Calculated properties

Q: What does PBEsol give for AgO6ScTi2 [I-42m] (remark: doubtful)?
A: The electron effective mass is 1.45 m_e.

Q: What does BLYP give for H2KLiS2 [P-4m2] (at 8 GPa)?
A: The electron effective mass is 0.36 m_e.

Task: estimate the PBEsol result for Cu6TaNbS8 [P-42m] (remark: doubtful).
Answer: electron effective mass 1.25 m_e

Task: estimate the LDA result for F4H4NSc [I4/mcm].
Answer: electron effective mass 0.59 m_e

Q: What does PBEsol give for pyrite P2Pt (remark: doubtful)?
A: The electron effective mass is 0.24 m_e.

Q: What does PBE+D3(BJ) give for Al3As2Sb [P3m1] (remark: doubtful)?
A: The electron effective mass is 0.11 m_e.

Q: What does rev-vdW-DF2 give for ordered MoS0.25Se1.75 [Pm] (+2.4% uniaxial deformation along [100])?
A: The electron effective mass is 0.79 m_e.

Task: estimate the rev-vdW-DF2 result for ordered Zr0.25Ti0.75O2 [P-4m2] (-1.2% (110) biaxial strain).
Answer: electron effective mass 0.63 m_e

Q: What does PBEsol give for LaNbO6Pb2 [Pmm2] ([001] axis strained by -3%, remaining dimensions unchanged)?
A: The electron effective mass is 0.39 m_e.

Task: estimate the PBEsol result for Al5BN6 [P3m1] (at 7.5 GPa).
Answer: electron effective mass 0.38 m_e

Q: What does PBE+D3(BJ) give for IInLiP [R3m] (at 2 GPa)?
A: The electron effective mass is 0.37 m_e.

Task: estimate the PBEsol result for CaCH2O3Cl [C2/m] (remark: doubtful).
Answer: electron effective mass 3.60 m_e